dissociative attachment process e + SiF2Cl2 → F⁻ + SiFCl2 in the gas phase; B2GP-PLYP-D3(BJ)//ωB97X-D3(BJ) (remark: not checked against measurements); thermodynamic threshold energy at 0 K 3.33 eV
diamond (C), S_C, 1e20 neutral defects per cm³ at 300 K, in the relaxation time approximation; HSE06 (partly with r2SCAN force constants) + T-matrix and Boltzmann transport (remark: the same calculation in r2SCAN missed its lab check; from a small supercell, whose images affect the defect strongly; the force constants are rough); phonon frequency f_50 at 50% of the accumulated κph 4.7 THz; phonon mean free path ℓ at which the normalised accumulated κ is 50% 1800 nm
one W atom on free-standing monolayer 1H-WSe2 with a vacancy of one W and all its six Se neighbours, adsorbed state, 74-atom supercell of the sheet; HSE06+rVV10 on r2SCAN+rVV10 geometries; HOMO energy relative to the vacuum level on the atom's side -5.44 eV; energy of the lowest unoccupied state referenced to the atom-side vacuum level -4.36 eV
amorphous In-Ga-Zn oxide (In:Ga:Zn = 1:4:1), In atom (bonded to 5 O; to 6 O without the defect; 2.50 Å from the defect) at an O vacancy holding one H (charge +1; as H on metal; the missing O was bonded to 1 In and 2 Ga; nearest metals Ga at 1.9 Å, In at 2.5 Å, Ga at 2.9 Å, Ga at 2.9 Å and Ga at 3.3 Å); r2SCAN meta-GGA (remark: such values missed their lab check, which had only other elements; a learned potential made the glass); C_Q (e²qQ/h) of ¹¹⁵In 274 MHz; electric field gradient asymmetry parameter 0.27
InGaZnO4 in a low-density amorphous state at 5.24 g/cm³, In atom (neighbours O at 2.03, 2.09, 2.14, 2.19 and 2.34 Å; H at 2.29 Å; nearest metal Ga at 2.99 Å; 2.29 Å from the defect) at interstitial H (charge 0; as H on metal; nearest metals In at 2.3 Å, Ga at 3.1 Å, In at 3.1 Å, Zn at 3.2 Å and In at 3.2 Å); r2SCAN meta-GGA (remark: a learned potential made the glass; this method's Ga and In couplings were 30 to 70% too small in two measured radicals; the isotropic part lacks core polarization; this form is never the stable one in HSE06); isotropic hyperfine parameter a for In-115 -272 MHz; principal value of A(¹¹⁵In) with the smallest magnitude -251 MHz; second-strongest principal hyperfine coupling to the indium-115 nucleus -283 MHz; ¹¹⁵In HFCC (largest-magnitude principal component) -283 MHz
gas-phase reaction e + SiClBrI2 → SiBrI2 + Cl⁺ + 2e; B2GP-PLYP-D3(BJ)//ωB97X-D3(BJ) (remark: not checked against measurements); thermodynamic threshold energy at 0 K 17.16 eV
α-quartz SiO2, C_Si-K_i associate, charge 0, C1 symmetry, local vibrational mode: the 2nd highest of 3, in a phonon gap; PBEsol at r2SCAN's lattice (remark: its lab check passed, but had no case like this); harmonic wavenumber ν̃ 1029 cm⁻¹
ordered Ge0.25Si0.75 (P-4m2, No. 115), Sr_Ge, ordered alloy; DD-RSH-CAM (remark: a charge may not be stable; this method missed its lab check); minimum stable charge q_min -2 e
a (001) superlattice of anatase TiO2 and SnO2, 1 and 1 cation planes in turn, stress-free, space group I-4m2; r2SCAN+rVV10 (remark: not checked against measurements); average distance from Sn to its bonded neighbors 2.031 Å; shortest Sn bond length 2.002 Å; effective number of neighbours coordinating tin 5.9; maximum Sn displacement from the ideal position 0.00 Å; average distance from Ti to its bonded neighbors 1.976 Å; shortest Ti bond length 1.970 Å
bare Mo(110) slab, reaction [C2H5O]* + HfCl4 → Cl* + [C2H5O]HfCl3 at a full inhibitor layer of ethanol (bound by EtOH → C2H5O* + ½ H2; 5.9 per nm²), surface cell area 1.54 nm²; r2SCAN+rVV10; Bader charge of the reacting Mo atom at the transition state 0.32 e; Bader charge of the reacting O atom at the transition state -1.21 e; Bader charge of the reacting Hf atom at the transition state 2.47 e; Bader charge of the reacting Cl atom at the transition state -0.71 e
Ru(0001) (clean surface), N atom (in C6H18HfN3; bonded to 2 C and Hf) of the adsorbed product of the step Hf(NMe2)4 → Hf(NMe2)3* + NMe2*, adsorbate coverage of 0.99 per nm²; r2SCAN on r2SCAN+rVV10 geometries (remark: the product may have lower forms); ground-state partial charge on N from Bader analysis -1.31 e
gaseous MoCl5(NH2Me); ωB97M-V//PBE0-D3(BJ); ground-state spin multiplicity 2
appearance of Pd⁺ from gas-phase PdBr under electron impact (co-products: Br + 2 e⁻); PBE0-D3(BJ)//ωB97X-D3(BJ) (remark: not checked against measurements; includes a large, rough spin-orbit shift); thermodynamic threshold energy at 0 K 10.83 eV
titanium vacancy on the Si/Ti-terminated (001) face of TiSi in the FeB structure, most stable termination, unreconstructed; r2SCAN meta-GGA (remark: this method missed its lab check on pure metals' adatoms; may include the magnetism of the slab's underside; uses lower magnetic states in which it wasn't relaxed; this ideal face wouldn't be stable in equilibrium); migration barrier along [010] 1.81 eV; effective diffusion barrier along [010], formation energy plus migration barrier, stoichiometric crystal at 300 °C 2.68 eV
AlMe2(OiPr) adsorbed on bare RuAl(110), molecular adsorption, coverage 1.00 nm⁻²; vdW-DF2 (remark: the same calculation in r2SCAN+rVV10 missed its lab check; counts from the monomer, though the vapour can be largely dimers; at best metastable, as a reacted form is lower in r2SCAN+rVV10); Ead (negative values indicate attraction to the surface) -1.42 eV
gaseous NiF(dmap), name: (1-dimethylamino-2-propoxo)fluoronickel; ωB97M-V//ωB97X-D3(BJ) (remark: spin-contaminated); positive-ion energy change on relaxing from the neutral's geometry -0.58 eV
(111)-plane intrinsic stacking fault in a random GaAs0.5P0.5 solid solution with the zinc blende structure, neglecting segregation; HSE06 on r2SCAN geometries (remark: the same calculation in r2SCAN missed its lab check); fault energy γ 39.9 mJ/m²
AlN(0001), with NH2 on three in four of the top Al atoms and NH3 on the rest, reaction AcOH → C2H3O2* + H* (AcOH = acetic acid), 1.00 nm² cell, gas at 10 Pa; transition-state theory on r2SCAN+rVV10 (remark: this method missed its lab check on sticking probabilities; the polar slab has an unscreened field); log10 of the frequency factor for reaction of the adsorbed molecule in s⁻¹ at 250 °C 12.2; log10 of the rate constant from the adsorbed state in s⁻¹ at 250 °C 12.5; log10 of the rate constant of the reverse reaction in s⁻¹ at 250 °C 11.2; base-10 logarithm of the per-site forward rate in s⁻¹ at 250 °C, assuming no reverse reaction 4.5
gas-phase ion-pair dissociation e⁻ + BHI2 → BI2⁺ + H⁻ + e⁻; r2SCAN-D4//ωB97X-D3(BJ) (remark: not checked against measurements); thermodynamic threshold energy at 0 K 10.30 eV
gas-phase reaction TaCl4(O2CH) → TaCl4 + O2CH; ωB97M-V//PBE0-D3(BJ) (remark: not checked against measurements); bond-breaking enthalpy at 298 K 401.5 kJ/mol; ΔGr at 298 K and 1 bar 344 kJ/mol; ΔGr at 500 K and 1 bar 304 kJ/mol; ΔGr at 700 K and 1 bar 266 kJ/mol
Ti substituting for Zn, with H added, near the a-Al2O3/a-InGaZn4O7 interface, at a depth of 2.3 Å in amorphous InGaZn4O7 from interface 1; HSE06 hybrid DFT (remark: one site in one model; includes a wider rearrangement of the stack; not checked against measurements); passivation reaction energy referenced to H2 molecules, with the Fermi level at mid-gap of amorphous InGaZn4O7 (negative = exothermic) -1.19 eV
bixbyite In2O3 (Ia-3, No. 206), Mg_i, charge state +2, free-carrier scattering neglected, defect concentration 1 × 10²⁰ cm⁻³, T = 300 K, RTA; HSE06 (partly with r2SCAN force constants) + T-matrix and Boltzmann transport (remark: the same calculation in r2SCAN missed its lab check on dopants that give free carriers; the defect's scattering is probably a little low); phonon frequency f_50 at 50% of the accumulated κph 1.3 THz; phonon mean free path ℓ at which the normalised accumulated κ is 50% 140 nm
gas-phase reaction TeCl(NH2) → TeCl + NH2; PBE0-D3(BJ); Te-N bond distance to the departing ligand in the reactant complex 1.970 Å; Wiberg-Mayer bond order to the leaving group (total) 1.02; relaxed force constant of the cleaved bond, before cleavage 289 N/m; Bader charge of the leaving ligand in the reactant -0.41 e; electronic dissociation energy with fragments kept at their geometries in the reactant 277 kJ/mol
the reaction SiI2OCH3* → CH3O* + SiI2* on Si-terminated TaSi2(10-12); r2SCAN+rVV10//rev-vdW-DF2 (remark: the same calculation in rev-vdW-DF2 missed its lab check); activation energy (Ea) relative to the adsorbed reactant state 0.28 eV
a-HfO2 (6.7 OH/nm²), H2O adsorbed on a full inhibitor layer of acetylacetone (enol) (bound by Hacac + OH* → C5H7O2* + H2O; 3.3 per nm²), surface cell area 1.19 nm²; HSE06-D3(BJ)//r2SCAN+rVV10 (remark: r2SCAN+rVV10 missed its lab check on layers' densities and losses; one patch of a glass that a learned potential made); molecular E_ads, negative for exothermic adsorption -0.80 eV
(101) surface of anatase TiO2, initially clean, following adsorption of 3.4 HF nm⁻², 1.16 nm² supercell; r2SCAN+rVV10 (remark: a rebuilt layer, which a real surface needn't reach); avg. Bader partial charge prior to modification, surface Ti binding 1 added F 2.31 e; ⟨q_Bader⟩ after modification, surface Ti coordinated by 1 added F 2.40 e; mean Ti–O back-bond length before modification, for back bonds that stay intact, surface Ti bonded to 1 of the added F 1.941 Å; avg. Ti-O back bond length, modified surface, intact bonds, surface Ti with 1 added F 1.965 Å
rock salt AlN with O on 6.25% of the anion sites and compensating vacancies on 2.08% of the cation sites, stress-free, Al47N45O3 cell; DFT-LDA (remark: the same calculation in r2SCAN+rVV10 missed its lab check); relative energy (wurtzite phase = 0) 185.1 meV per formula unit
Cu substituting for Al at the (211) twin boundary in θ-CuAl2, GB solute coverage = 2.71 atoms nm⁻²; LAK + Landauer transport (remark: the same calculation in r2SCAN missed its lab check on pure metals' clean boundaries; may include another fault beside the boundary; may not be converged); impurity-induced excess boundary resistance (resistance × area) 0.179 fΩ m²; specific resistance 1.13 fΩ m²; average probability of electron reflection 51.2 %; ballistic Landauer conductance per unit area 0.4548 ×10¹⁵ S/m²
gaseous LaMe2(OH), name: hydroxodimethyllanthanum; ωB97M-V//ωB97X-D3(BJ); carbon 2p content of the orbital vacated by vertical electron removal 70 %; lanthanum 5d content of the orbital vacated by vertical electron removal 14 %; carbon 2s content of the orbital vacated by vertical electron removal 5 %; hole-orbital RMS radius (vertical ionisation) 2.2 Å
bare W(110), MoCl5 adsorbed on a full inhibitor layer of diethyl disulfide (bound by Et2S2 → 2 C2H5S*; 2.7 per nm²), less one molecule per cell,, 1.48 nm² cell; transition-state theory on rev-vdW-DF2//r2SCAN+rVV10 (remark: not checked against measurements; the inhibitors move aside, over an unknown barrier; with estimated vibrations); activation energy for molecular desorption from the Arrhenius equation at 400 °C 6.12 eV; common logarithm of k_des in s⁻¹ for the molecularly adsorbed species leaving intact at 250 °C -40.3; common logarithm of k_des in s⁻¹ for the molecularly adsorbed species leaving intact at 400 °C -27.2; common logarithm of k_des in s⁻¹ for the molecularly adsorbed species leaving intact at 550 °C -18.8
polar orthorhombic (Pca21) ZrO2 with Sc on 6.25% of the cation sites and compensating vacancies on 1.56% of the O sites, (111) film at -3% biaxial strain, one quasi-random Zr30Sc2O63 cell, single domain, axis 1 the long one and 3 along the polarization as counted from fluorite; DFT-LDA (remark: not checked against measurements); elastic constant C11 426 GPa; elastic constant C22 400 GPa; elastic constant C33 368 GPa; elastic constant C23 140 GPa; elastic constant C13 166 GPa; elastic constant C12 208 GPa
SiON wet-etch step in which H3PO4 cleaves the Si-O bond of the model cluster Si(NHSiH3)2(OH)-OSiH3 in water, 3 extra explicit H2O, [etchant] = 1 M, associative pathway; B3LYP-D4/C-PCM (remark: this method missed its lab check); rise in G at 25 °C evaluated between the same two points as the ωB97M-V barrier 70.1 kJ/mol